TiWC2 (space group R-3m) | linear response in PBEsol | λep: 0.81
BiPd3Te (space group R3) | linear response in r2SCAN | λep: 0.51
N3Ti4 (space group I4/mmm) | linear response in r2SCAN | λep: 0.58
Ag2PPd6 (space group Fm-3m) | linear response in r2SCAN | λep: 0.25